Computed values

a (10-12) grain boundary in Ru with its roomy atom taken out by HSE06 (on a learned potential's structure, coarse mesh) -> segregation energy per defect -0.41 eV